crystal & case & theory & remark & result \\
\hline
gas-phase reaction HN(CH3)2 + Si(NH2)4 → NH3 + Si(NH2)3(N(CH3)2) & second reactant: a molecular model of an amino group; surface modeled: silicon nitride & transition-state theory with Eckart tunneling on PW6B95-D3(BJ)//ωB97X-D3(BJ) & not checked against measurements; part of the path wasn't followed, so the barrier may be higher & base-10 logarithm of the limiting high-pressure rate constant k$_∞$ in cm³ molecule⁻¹ s⁻¹ at 100 °C -29.6; base-10 logarithm of the limiting high-pressure rate constant k$_∞$ in cm³ molecule⁻¹ s⁻¹ at 200 °C -26.7; base-10 logarithm of the limiting high-pressure rate constant k$_∞$ in cm³ molecule⁻¹ s⁻¹ at 300 °C -24.6; base-10 logarithm of the limiting high-pressure rate constant k$_∞$ in cm³ molecule⁻¹ s⁻¹ at 400 °C -23.2 \\
gas-phase reaction Hf(CH3O)(MeCp)2(CH3) + Si(NH2)4 → Hf(CH3O)(MeCp)2(NH2) + Si(CH3)(NH2)3 & second reactant: a molecular model of an amino group; surface modeled: silicon nitride & transition-state theory with Eckart tunneling on ωB97M-V//ωB97X-D3(BJ) & not checked against measurements; another of the model's groups binds in the highest saddle, which may lie too low; part of the path wasn't followed, so the barrier may be higher & base-10 logarithm of the limiting high-pressure rate constant k$_∞$ in cm³ molecule⁻¹ s⁻¹ at 100 °C -31.2; base-10 logarithm of the limiting high-pressure rate constant k$_∞$ in cm³ molecule⁻¹ s⁻¹ at 200 °C -28.2; base-10 logarithm of the limiting high-pressure rate constant k$_∞$ in cm³ molecule⁻¹ s⁻¹ at 300 °C -26.2; base-10 logarithm of the limiting high-pressure rate constant k$_∞$ in cm³ molecule⁻¹ s⁻¹ at 400 °C -24.8 \\
bimolecular gas-phase addition step NH$_3$ + RuO$_4$ → RuO$_2$(NH$_2$O)(OH) & - & transition-state theory with Eckart tunneling on PBE0-D3(BJ)//ωB97X-D3(BJ) & not checked against measurements; part of the path wasn't followed, so the barrier may be higher; may be far slower at low pressure & base-10 logarithm of the limiting high-pressure rate constant k$_∞$ in cm³ molecule⁻¹ s⁻¹ at 100 °C -23.4; base-10 logarithm of the limiting high-pressure rate constant k$_∞$ in cm³ molecule⁻¹ s⁻¹ at 200 °C -21.2; base-10 logarithm of the limiting high-pressure rate constant k$_∞$ in cm³ molecule⁻¹ s⁻¹ at 300 °C -19.7; base-10 logarithm of the limiting high-pressure rate constant k$_∞$ in cm³ molecule⁻¹ s⁻¹ at 400 °C -18.6 \\
gas-phase proton-transfer reaction HfCl$_4$ + HI → HfCl$_3$I + HCl & - & transition-state theory with Eckart tunneling on PBE0-D3(BJ)//ωB97X-D3(BJ) & the same calculation in ωB97M-V missed its lab check on rates & base-10 logarithm of the limiting high-pressure rate constant k$_∞$ in cm³ molecule⁻¹ s⁻¹ at 100 °C -16.4; base-10 logarithm of the limiting high-pressure rate constant k$_∞$ in cm³ molecule⁻¹ s⁻¹ at 200 °C -15.6; base-10 logarithm of the limiting high-pressure rate constant k$_∞$ in cm³ molecule⁻¹ s⁻¹ at 300 °C -15.0; base-10 logarithm of the limiting high-pressure rate constant k$_∞$ in cm³ molecule⁻¹ s⁻¹ at 400 °C -14.6 \\
the gas-phase reaction CH3CH2SH + Si(OH)(OSiH3)3 → H2O + Si(OSiH3)3(SCH2CH3) & second reactant: a molecular model of a lone silanol; surface modeled: silica & transition-state theory with Eckart tunneling on PW6B95-D3(BJ)//ωB97X-D3(BJ) & not checked against measurements & base-10 logarithm of the limiting high-pressure rate constant k$_∞$ in cm³ molecule⁻¹ s⁻¹ at 100 °C -36.3; base-10 logarithm of the limiting high-pressure rate constant k$_∞$ in cm³ molecule⁻¹ s⁻¹ at 200 °C -32.3; base-10 logarithm of the limiting high-pressure rate constant k$_∞$ in cm³ molecule⁻¹ s⁻¹ at 300 °C -29.6; base-10 logarithm of the limiting high-pressure rate constant k$_∞$ in cm³ molecule⁻¹ s⁻¹ at 400 °C -27.6 \\
gas-phase reaction HfCl4 + Si(CH3)(OSiH3)3 → Hf(CH3)Cl3 + SiCl(OSiH3)3 & second reactant: a molecular model of a methyl; surface modeled: a low-k organosilicate & transition-state theory with Eckart tunneling on r²SCAN-D4//ωB97X-D3(BJ) & not checked against measurements; another of the model's groups binds in the highest saddle, which may lie too low & base-10 logarithm of the limiting high-pressure rate constant k$_∞$ in cm³ molecule⁻¹ s⁻¹ at 100 °C -36.0; base-10 logarithm of the limiting high-pressure rate constant k$_∞$ in cm³ molecule⁻¹ s⁻¹ at 200 °C -31.8; base-10 logarithm of the limiting high-pressure rate constant k$_∞$ in cm³ molecule⁻¹ s⁻¹ at 300 °C -29.0; base-10 logarithm of the limiting high-pressure rate constant k$_∞$ in cm³ molecule⁻¹ s⁻¹ at 400 °C -27.0 \\
vapor-phase oxidative addition (OA) step CuCl + HI → CuHClI & - & transition-state theory with Eckart tunneling on r²SCAN-D4//ωB97X-D3(BJ) & the same calculation in ωB97M-V missed its lab check on rates; needs a change of spin, so may be far slower; may be far slower at low pressure; a path in another spin may be far faster & base-10 logarithm of the bimolecular rate constant in cm³ molecule⁻¹ s⁻¹ for the triplet path at 100 °C in the high-pressure limit -33.4; base-10 logarithm of the bimolecular rate constant in cm³ molecule⁻¹ s⁻¹ for the triplet path at 200 °C in the high-pressure limit -28.7; base-10 logarithm of the bimolecular rate constant in cm³ molecule⁻¹ s⁻¹ for the triplet path at 300 °C in the high-pressure limit -25.6; base-10 logarithm of the bimolecular rate constant in cm³ molecule⁻¹ s⁻¹ for the triplet path at 400 °C in the high-pressure limit -23.3 \\
the gas-phase protolysis Ti(N(CH3)2)4 + N2H4 → Ti(N(CH3)2)3(NH2NH) + HN(CH3)2 & - & transition-state theory with Eckart tunneling on ωB97M-V//ωB97X-D3(BJ) & this method missed its lab check on rates & base-10 logarithm of the limiting high-pressure rate constant k$_∞$ in cm³ molecule⁻¹ s⁻¹ at 100 °C -20.9; base-10 logarithm of the limiting high-pressure rate constant k$_∞$ in cm³ molecule⁻¹ s⁻¹ at 200 °C -19.8; base-10 logarithm of the limiting high-pressure rate constant k$_∞$ in cm³ molecule⁻¹ s⁻¹ at 300 °C -19.0; base-10 logarithm of the limiting high-pressure rate constant k$_∞$ in cm³ molecule⁻¹ s⁻¹ at 400 °C -18.4 \\
the gas-phase ligand exchange SiCl(CH3)3 + Si2H6 → SiH(CH3)3 + SiH3SiH2Cl & - & transition-state theory with Eckart tunneling on CCSD(T)//ωB97X-D3(BJ) & not checked against measurements & base-10 logarithm of the limiting high-pressure rate constant k$_∞$ in cm³ molecule⁻¹ s⁻¹ at 100 °C -41.5; base-10 logarithm of the limiting high-pressure rate constant k$_∞$ in cm³ molecule⁻¹ s⁻¹ at 200 °C -35.7; base-10 logarithm of the limiting high-pressure rate constant k$_∞$ in cm³ molecule⁻¹ s⁻¹ at 300 °C -32.0; base-10 logarithm of the limiting high-pressure rate constant k$_∞$ in cm³ molecule⁻¹ s⁻¹ at 400 °C -29.3 \\
gas-phase proton-transfer reaction SiHCl$_3$ + HCOOH → SiHCl$_2$OCHO + HCl & - & transition-state theory with Eckart tunneling on PBE0-D3(BJ)//ωB97X-D3(BJ) & the same calculation in ωB97M-V missed its lab check on rates & base-10 logarithm of the limiting high-pressure rate constant k$_∞$ in cm³ molecule⁻¹ s⁻¹ at 100 °C -23.7; base-10 logarithm of the limiting high-pressure rate constant k$_∞$ in cm³ molecule⁻¹ s⁻¹ at 200 °C -21.9; base-10 logarithm of the limiting high-pressure rate constant k$_∞$ in cm³ molecule⁻¹ s⁻¹ at 300 °C -20.6; base-10 logarithm of the limiting high-pressure rate constant k$_∞$ in cm³ molecule⁻¹ s⁻¹ at 400 °C -19.7 \\
gas-phase ligand exchange Ru(C2H5)Cp(CO)2 + SiH3N(CH3)2 → Ru(N(CH3)2)Cp(CO)2 + SiH3CH2CH3 & - & transition-state theory with Eckart tunneling on ωB97M-V//ωB97X-D3(BJ) & not checked against measurements; part of the path wasn't followed, so the barrier may be higher & base-10 logarithm of the limiting high-pressure rate constant k$_∞$ in cm³ molecule⁻¹ s⁻¹ at 100 °C -52.0; base-10 logarithm of the limiting high-pressure rate constant k$_∞$ in cm³ molecule⁻¹ s⁻¹ at 200 °C -44.5; base-10 logarithm of the limiting high-pressure rate constant k$_∞$ in cm³ molecule⁻¹ s⁻¹ at 300 °C -39.6; base-10 logarithm of the limiting high-pressure rate constant k$_∞$ in cm³ molecule⁻¹ s⁻¹ at 400 °C -36.1 \\
gas-phase insertion Si(CH3)3(N(CH3)2) + SiF2 → CH3N(CH3)Si(CH3)2SiF2CH3 & - & transition-state theory with Eckart tunneling on PW6B95-D3(BJ)//ωB97X-D3(BJ) & the same calculation in ωB97M-V missed its lab check on rates; may be far slower at low pressure & base-10 logarithm of the limiting high-pressure rate constant k$_∞$ in cm³ molecule⁻¹ s⁻¹ at 100 °C -31.1; base-10 logarithm of the limiting high-pressure rate constant k$_∞$ in cm³ molecule⁻¹ s⁻¹ at 200 °C -27.9; base-10 logarithm of the limiting high-pressure rate constant k$_∞$ in cm³ molecule⁻¹ s⁻¹ at 300 °C -25.8; base-10 logarithm of the limiting high-pressure rate constant k$_∞$ in cm³ molecule⁻¹ s⁻¹ at 400 °C -24.3 \\
the gas-phase ligand exchange WO2Cl2 + Zn(C2H5)2 → WO2(C2H5)Cl + Zn(C2H5)Cl & - & transition-state theory with Eckart tunneling on ωB97M-V//ωB97X-D3(BJ) & not checked against measurements; overstated, as the saddle lies below the reactants & base-10 logarithm of the limiting high-pressure rate constant k$_∞$ in cm³ molecule⁻¹ s⁻¹ at 100 °C -15.9; base-10 logarithm of the limiting high-pressure rate constant k$_∞$ in cm³ molecule⁻¹ s⁻¹ at 200 °C -15.9; base-10 logarithm of the limiting high-pressure rate constant k$_∞$ in cm³ molecule⁻¹ s⁻¹ at 300 °C -15.9; base-10 logarithm of the limiting high-pressure rate constant k$_∞$ in cm³ molecule⁻¹ s⁻¹ at 400 °C -15.9 \\
the gas-phase oxidative addition Rh(C2H4)Cp + CH3OH → RhH(C2H4)(CH3O)Cp & - & transition-state theory with Eckart tunneling on r²SCAN-D4//ωB97X-D3(BJ) & the same calculation in ωB97M-V missed its lab check on rates; may be far slower at low pressure & base-10 logarithm of the limiting high-pressure rate constant k$_∞$ in cm³ molecule⁻¹ s⁻¹ at 100 °C -13.6; base-10 logarithm of the limiting high-pressure rate constant k$_∞$ in cm³ molecule⁻¹ s⁻¹ at 200 °C -13.8; base-10 logarithm of the limiting high-pressure rate constant k$_∞$ in cm³ molecule⁻¹ s⁻¹ at 300 °C -13.9; base-10 logarithm of the limiting high-pressure rate constant k$_∞$ in cm³ molecule⁻¹ s⁻¹ at 400 °C -14.0 \\
gas-phase silyl group transfer between CuCl and SiHCl$_3$ producing Cu(SiCl$_3$) and HCl & - & transition-state theory with Eckart tunneling on PW6B95-D3(BJ)//ωB97X-D3(BJ) & not checked against measurements & base-10 logarithm of the limiting high-pressure rate constant k$_∞$ in cm³ molecule⁻¹ s⁻¹ at 100 °C -24.4; base-10 logarithm of the limiting high-pressure rate constant k$_∞$ in cm³ molecule⁻¹ s⁻¹ at 200 °C -21.9; base-10 logarithm of the limiting high-pressure rate constant k$_∞$ in cm³ molecule⁻¹ s⁻¹ at 300 °C -20.3; base-10 logarithm of the limiting high-pressure rate constant k$_∞$ in cm³ molecule⁻¹ s⁻¹ at 400 °C -19.1 \\
gas-phase proton-transfer reaction MoF$_6$ + HCl → MoClF$_5$ + HF & - & transition-state theory with Eckart tunneling on CCSD(T)//ωB97X-D3(BJ) & the same calculation in ωB97M-V missed its lab check on rates; part of the path wasn't followed, so the barrier may be higher; its basis overbinds saddles with such heavy atoms, so the barrier is probably too low & base-10 logarithm of the limiting high-pressure rate constant k$_∞$ in cm³ molecule⁻¹ s⁻¹ at 100 °C -26.8; base-10 logarithm of the limiting high-pressure rate constant k$_∞$ in cm³ molecule⁻¹ s⁻¹ at 200 °C -23.8; base-10 logarithm of the limiting high-pressure rate constant k$_∞$ in cm³ molecule⁻¹ s⁻¹ at 300 °C -21.8; base-10 logarithm of the limiting high-pressure rate constant k$_∞$ in cm³ molecule⁻¹ s⁻¹ at 400 °C -20.4 \\
the gas-phase reaction MoO2Br2 + Si(CH3)(OSiH3)3 → MoO(OSi(OSiH3)3)(CH3)Br2 & second reactant: a molecular model of a methyl; surface modeled: a low-k organosilicate & transition-state theory with Eckart tunneling on PW6B95-D3(BJ)//ωB97X-D3(BJ) (ωB97X-V for some structures) & not checked against measurements; another of the model's groups binds in the highest saddle, which may lie too low & base-10 logarithm of the limiting high-pressure rate constant k$_∞$ in cm³ molecule⁻¹ s⁻¹ at 100 °C -34.2; base-10 logarithm of the limiting high-pressure rate constant k$_∞$ in cm³ molecule⁻¹ s⁻¹ at 200 °C -30.6; base-10 logarithm of the limiting high-pressure rate constant k$_∞$ in cm³ molecule⁻¹ s⁻¹ at 300 °C -28.2; base-10 logarithm of the limiting high-pressure rate constant k$_∞$ in cm³ molecule⁻¹ s⁻¹ at 400 °C -26.5 \\
gas-phase reaction MoO2Br2 + HOSiH2OSiH2OH → MoO(OSiH2OSiH2OH)(OH)Br2 & second reactant: a molecular model of a pair of neighbouring silanols; surface modeled: silica & transition-state theory with Eckart tunneling on PW6B95-D3(BJ)//ωB97X-D3(BJ) & not checked against measurements; a proton relay through the neighboring OH wasn't searched, and can be far lower; another of the model's groups binds in the highest saddle, which may lie too low & base-10 logarithm of the limiting high-pressure rate constant k$_∞$ in cm³ molecule⁻¹ s⁻¹ at 100 °C -21.1; base-10 logarithm of the limiting high-pressure rate constant k$_∞$ in cm³ molecule⁻¹ s⁻¹ at 200 °C -20.2; base-10 logarithm of the limiting high-pressure rate constant k$_∞$ in cm³ molecule⁻¹ s⁻¹ at 300 °C -19.6; base-10 logarithm of the limiting high-pressure rate constant k$_∞$ in cm³ molecule⁻¹ s⁻¹ at 400 °C -19.2 \\
the gas-phase abstraction Ir(acac)(CO)2 + Cl → Ir(CH3C(O)CHC(CH2)O)(CO)2 + HCl & acac: acetylacetonate & transition-state theory with Eckart tunneling on PBE0-D3(BJ)//ωB97X-D3(BJ) & not checked against measurements; the pair may be trapped as a complex & base-10 logarithm of the limiting high-pressure rate constant k$_∞$ in cm³ molecule⁻¹ s⁻¹ at 100 °C -9.4; base-10 logarithm of the limiting high-pressure rate constant k$_∞$ in cm³ molecule⁻¹ s⁻¹ at 200 °C -9.4; base-10 logarithm of the limiting high-pressure rate constant k$_∞$ in cm³ molecule⁻¹ s⁻¹ at 300 °C -9.5; base-10 logarithm of the limiting high-pressure rate constant k$_∞$ in cm³ molecule⁻¹ s⁻¹ at 400 °C -9.7 \\
vapor-phase conversion of MoO$_2$F$_2$ and Zn(C$_2$H$_5$)$_2$ into MoO$_2$(C$_2$H$_5$)F and Zn(C$_2$H$_5$)F by exchange of ligands & - & transition-state theory with Eckart tunneling on PW6B95-D3(BJ)//ωB97X-D3(BJ) & not checked against measurements; a lower saddle may exist; overstated, as the saddle lies below the reactants & base-10 logarithm of the limiting high-pressure rate constant k$_∞$ in cm³ molecule⁻¹ s⁻¹ at 100 °C -14.1; base-10 logarithm of the limiting high-pressure rate constant k$_∞$ in cm³ molecule⁻¹ s⁻¹ at 200 °C -14.3; base-10 logarithm of the limiting high-pressure rate constant k$_∞$ in cm³ molecule⁻¹ s⁻¹ at 300 °C -14.5; base-10 logarithm of the limiting high-pressure rate constant k$_∞$ in cm³ molecule⁻¹ s⁻¹ at 400 °C -14.6 \\
gas-phase abstraction WH2Cp2 + NH2 → WHCp2 + NH3 & - & transition-state theory with Eckart tunneling on PBE0-D3(BJ)//ωB97X-D3(BJ) & not checked against measurements; overstated, as the saddle lies below the reactants; strong spin-orbit coupling is left out & base-10 logarithm of the limiting high-pressure rate constant k$_∞$ in cm³ molecule⁻¹ s⁻¹ at 100 °C -10.8; base-10 logarithm of the limiting high-pressure rate constant k$_∞$ in cm³ molecule⁻¹ s⁻¹ at 200 °C -11.1; base-10 logarithm of the limiting high-pressure rate constant k$_∞$ in cm³ molecule⁻¹ s⁻¹ at 300 °C -11.3; base-10 logarithm of the limiting high-pressure rate constant k$_∞$ in cm³ molecule⁻¹ s⁻¹ at 400 °C -11.3 \\
vapor-phase conversion of Ga(CH$_3$)$_3$ and SiCl$_4$ into Ga(CH$_3$)$_2$Cl and SiCl$_3$CH$_3$ by exchange of ligands & - & transition-state theory with Eckart tunneling on CCSD(T)//ωB97X-D3(BJ) & not checked against measurements; its basis overbinds saddles with such heavy atoms, so the barrier is probably too low & base-10 logarithm of the limiting high-pressure rate constant k$_∞$ in cm³ molecule⁻¹ s⁻¹ at 100 °C -30.9; base-10 logarithm of the limiting high-pressure rate constant k$_∞$ in cm³ molecule⁻¹ s⁻¹ at 200 °C -27.6; base-10 logarithm of the limiting high-pressure rate constant k$_∞$ in cm³ molecule⁻¹ s⁻¹ at 300 °C -25.3; base-10 logarithm of the limiting high-pressure rate constant k$_∞$ in cm³ molecule⁻¹ s⁻¹ at 400 °C -23.7 \\
gas-phase reaction Ru(chd)(CO)2 + C6H5OH → RuH(OC6H5)(chd)(CO)2 & second reactant: a molecular model of a phenolic hydroxyl; surface modeled: an oxidised carbon mask, or a resist; chd: 1,3-cyclohexadiene & transition-state theory with Eckart tunneling on r²SCAN-D4//ωB97X-D3(BJ) & not checked against measurements & base-10 logarithm of the limiting high-pressure rate constant k$_∞$ in cm³ molecule⁻¹ s⁻¹ at 100 °C -25.4; base-10 logarithm of the limiting high-pressure rate constant k$_∞$ in cm³ molecule⁻¹ s⁻¹ at 200 °C -23.5; base-10 logarithm of the limiting high-pressure rate constant k$_∞$ in cm³ molecule⁻¹ s⁻¹ at 300 °C -22.3; base-10 logarithm of the limiting high-pressure rate constant k$_∞$ in cm³ molecule⁻¹ s⁻¹ at 400 °C -21.4 \\
gas-phase ligand exchange Pt(CH3)2(cod) + BH3 → PtH(CH3)(cod) + BH2CH3 & cod: 1,5-cyclooctadiene & transition-state theory with Eckart tunneling on PW6B95-D3(BJ)//ωB97X-D3(BJ) & not checked against measurements; overstated, as the saddle lies below the reactants & base-10 logarithm of the limiting high-pressure rate constant k$_∞$ in cm³ molecule⁻¹ s⁻¹ at 100 °C -12.0; base-10 logarithm of the limiting high-pressure rate constant k$_∞$ in cm³ molecule⁻¹ s⁻¹ at 200 °C -12.3; base-10 logarithm of the limiting high-pressure rate constant k$_∞$ in cm³ molecule⁻¹ s⁻¹ at 300 °C -12.5; base-10 logarithm of the limiting high-pressure rate constant k$_∞$ in cm³ molecule⁻¹ s⁻¹ at 400 °C -12.7 \\
the gas-phase protolysis TiBr4 + N2H4 → Ti(NH2NH)Br3 + HBr & - & transition-state theory with Eckart tunneling on PBE0-D3(BJ)//ωB97X-D3(BJ) & the same calculation in ωB97M-V missed its lab check on rates; one step's saddle wasn't found in DFT & base-10 logarithm of the limiting high-pressure rate constant k$_∞$ in cm³ molecule⁻¹ s⁻¹ at 100 °C -11.2; base-10 logarithm of the limiting high-pressure rate constant k$_∞$ in cm³ molecule⁻¹ s⁻¹ at 200 °C -11.7; base-10 logarithm of the limiting high-pressure rate constant k$_∞$ in cm³ molecule⁻¹ s⁻¹ at 300 °C -12.1; base-10 logarithm of the limiting high-pressure rate constant k$_∞$ in cm³ molecule⁻¹ s⁻¹ at 400 °C -12.3 \\
gas-phase ligand exchange Mo(CH2CHCH2)Cp(CO)2 + AlCl3 → Mo(CH2CHCH2)Cl(CO)2 + AlCpCl2 & - & transition-state theory with Eckart tunneling on PBE0-D3(BJ)//ωB97X-D3(BJ) & not checked against measurements; in ωB97M-V at 300 °C it's limited by the products' separation, so only an upper bound & base-10 logarithm of the limiting high-pressure rate constant k$_∞$ in cm³ molecule⁻¹ s⁻¹ at 100 °C -29.2; base-10 logarithm of the limiting high-pressure rate constant k$_∞$ in cm³ molecule⁻¹ s⁻¹ at 200 °C -24.6; base-10 logarithm of the limiting high-pressure rate constant k$_∞$ in cm³ molecule⁻¹ s⁻¹ at 300 °C -21.6; base-10 logarithm of the limiting high-pressure rate constant k$_∞$ in cm³ molecule⁻¹ s⁻¹ at 400 °C -19.5 \\
vapor-phase conversion of Nb(CH$_3$)$_3$Cl$_2$ and AlH$_3$ into NbH(CH$_3$)$_2$Cl$_2$ and AlH$_2$(CH$_3$) by exchange of ligands & - & transition-state theory with Eckart tunneling on CCSD(T)//ωB97X-D3(BJ) & not checked against measurements; overstated, as the saddle lies below the reactants; its basis overbinds saddles with such heavy atoms, so the barrier is probably too low & base-10 logarithm of the limiting high-pressure rate constant k$_∞$ in cm³ molecule⁻¹ s⁻¹ at 100 °C -9.4; base-10 logarithm of the limiting high-pressure rate constant k$_∞$ in cm³ molecule⁻¹ s⁻¹ at 200 °C -9.4; base-10 logarithm of the limiting high-pressure rate constant k$_∞$ in cm³ molecule⁻¹ s⁻¹ at 300 °C -9.6; base-10 logarithm of the limiting high-pressure rate constant k$_∞$ in cm³ molecule⁻¹ s⁻¹ at 400 °C -10.0 \\
gas-phase protolysis Ir(MeCp)(chd) + N2H4 → Ir(NH2NH)(chd) + MeCpH & MeCpH: 1-methylcyclopentadiene, chd: 1,3-cyclohexadiene & transition-state theory with Eckart tunneling on ωB97M-V//ωB97X-D3(BJ) & this method missed its lab check on rates & base-10 logarithm of the limiting high-pressure rate constant k$_∞$ in cm³ molecule⁻¹ s⁻¹ at 100 °C -37.5; base-10 logarithm of the limiting high-pressure rate constant k$_∞$ in cm³ molecule⁻¹ s⁻¹ at 200 °C -32.8; base-10 logarithm of the limiting high-pressure rate constant k$_∞$ in cm³ molecule⁻¹ s⁻¹ at 300 °C -29.7; base-10 logarithm of the limiting high-pressure rate constant k$_∞$ in cm³ molecule⁻¹ s⁻¹ at 400 °C -27.5 \\
gas-phase reaction Hf(CH3O)3Cp + C6H5OH → Hf(OC6H5)(CH3O)3 + CpH & second reactant: a molecular model of a phenolic hydroxyl; surface modeled: an oxidised carbon mask, or a resist & transition-state theory with Eckart tunneling on PBE0-D3(BJ)//ωB97X-D3(BJ) & not checked against measurements; part of the path wasn't followed, so the barrier may be higher & base-10 logarithm of the limiting high-pressure rate constant k$_∞$ in cm³ molecule⁻¹ s⁻¹ at 100 °C -22.6; base-10 logarithm of the limiting high-pressure rate constant k$_∞$ in cm³ molecule⁻¹ s⁻¹ at 200 °C -21.3; base-10 logarithm of the limiting high-pressure rate constant k$_∞$ in cm³ molecule⁻¹ s⁻¹ at 300 °C -20.5; base-10 logarithm of the limiting high-pressure rate constant k$_∞$ in cm³ molecule⁻¹ s⁻¹ at 400 °C -19.8 \\
gas-phase protolysis Ru(EtCp)2 + HI → Ru(EtCp)I + EtCpH & EtCpH: 1-ethylcyclopentadiene & transition-state theory with Eckart tunneling on ωB97M-V//ωB97X-D3(BJ) & this method missed its lab check on rates & base-10 logarithm of the limiting high-pressure rate constant k$_∞$ in cm³ molecule⁻¹ s⁻¹ at 100 °C -30.0; base-10 logarithm of the limiting high-pressure rate constant k$_∞$ in cm³ molecule⁻¹ s⁻¹ at 200 °C -25.9; base-10 logarithm of the limiting high-pressure rate constant k$_∞$ in cm³ molecule⁻¹ s⁻¹ at 300 °C -23.7; base-10 logarithm of the limiting high-pressure rate constant k$_∞$ in cm³ molecule⁻¹ s⁻¹ at 400 °C -22.2 \\
the gas-phase ligand exchange MoHCp(CO)3 + AlH3 → MoH2(CO)3 + AlH2Cp & - & transition-state theory with Eckart tunneling on PW6B95-D3(BJ)//ωB97X-D3(BJ) & not checked against measurements; in ωB97M-V at 300 °C it's limited by the products' separation, so only an upper bound; a species has a lower, rearranged form & base-10 logarithm of the limiting high-pressure rate constant k$_∞$ in cm³ molecule⁻¹ s⁻¹ at 100 °C -39.6; base-10 logarithm of the limiting high-pressure rate constant k$_∞$ in cm³ molecule⁻¹ s⁻¹ at 200 °C -32.6; base-10 logarithm of the limiting high-pressure rate constant k$_∞$ in cm³ molecule⁻¹ s⁻¹ at 300 °C -28.1; base-10 logarithm of the limiting high-pressure rate constant k$_∞$ in cm³ molecule⁻¹ s⁻¹ at 400 °C -24.9 \\
the gas-phase protolysis Ir(C2H4)2Cp + HI → Ir(C2H4)2I + CpH & - & transition-state theory with Eckart tunneling on r²SCAN-D4//ωB97X-D3(BJ) & the same calculation in ωB97M-V missed its lab check on rates & base-10 logarithm of the limiting high-pressure rate constant k$_∞$ in cm³ molecule⁻¹ s⁻¹ at 100 °C -26.6; base-10 logarithm of the limiting high-pressure rate constant k$_∞$ in cm³ molecule⁻¹ s⁻¹ at 200 °C -23.9; base-10 logarithm of the limiting high-pressure rate constant k$_∞$ in cm³ molecule⁻¹ s⁻¹ at 300 °C -22.2; base-10 logarithm of the limiting high-pressure rate constant k$_∞$ in cm³ molecule⁻¹ s⁻¹ at 400 °C -20.9 \\